Calculated properties

At the LDA level, Bi1 Sb1 Sn1 Te4 [R3m] (remark: doubtful: the gap is so narrow that the bands may be inverted) shows a hole effective mass (harmonic mean over directions) of 0.063 m0. According to SCAN, the (111) Cs2 I6 Te1 surface [Fm-3m] (t_film = 13.4 Å) has an electron affinity (EA) of 4.3 eV. According to r2SCAN, Al3 As2 O12 P1 [C2] has an electron band mass of 0.63 m0. According to r2SCAN+D3(BJ), Cl6 Cs2 Ga1 Na1 [R-3m] has an electron band mass of 0.83 m0. According to PBE, ordered Cd0.5Zn0.5S [Pm] has a unit-cell parameter a of 6.951 angstrom, a unit-cell parameter b of 4.001 angstrom and a c-axis lattice parameter of 9.883 angstrom. According to HSE03, a two-dimensional (2D) nanosheet of Hf2 Se6 Zr1 has an electron affinity (EA) of 4.9 eV. At the r2SCAN+D3(BJ) level, a sheet of Sb4Se3Te3 [Pm] (2 layers) shows a calculated E_g^dir of 0.578 eV. At the HSE06@PBE level, the (010) Ge1 N4 Si2 surface [P21/m] (t_film = 4.4 Å) shows a calculated bandgap of 1.9 eV. At the SevenNet-l3i5 (machine-learned potential) level, Fe3 Mn1 [Cmmm] shows a lowest zone-centre optic mode frequency (negative when imaginary) of 30.20 cm-1. According to PBEsol, Al1 N1 [Cmc21] (biaxially strained by +3% in the (10-10) plane) has a unit-cell parameter a of 3.207 angstrom, a unit-cell parameter b of 5.295 angstrom and a c-axis lattice parameter of 5.133 angstrom. According to LDA, the (001) surface of HfZrO4 [P21/c] (10.7 Å film) has an average nearest-neighbor distance ⟨d_NN⟩ of 1.999 angstrom, a film thickness (nucleus to nucleus) of 9.484 angstrom and a minimum interatomic distance of 1.947 angstrom. According to LDA, rock salt TiN [Fm-3m] has a DOS within ~0.4 eV of E_F of 0.412 states/eV per atom. According to rVV10, a sheet of MoSeTe [Pnma] (2 layers) has an ionization potential of 5.0 eV. At the mBJ level, YSc2AlN4 [P2/m] shows a hole effective mass (harmonic mean over directions) of 0.416 m0. At the HSE06@PBE level, the (11-20) surface of MgCdSe2 [R3m] (8.6 Å film) shows an electron affinity (EA) of 3.8 eV. At the SCAN level, a substitutional lead impurity at the scandium site (site 1 of 2) in ordered Sc0.6In0.4N [C2/m] (on 1 of 9 sublattice sites) shows a calculated largest eigenvalue gap in the neighborhood of the Fermi level of 0.992 eV and a calculated energy gap between occupied and unoccupied states of 0.000 eV.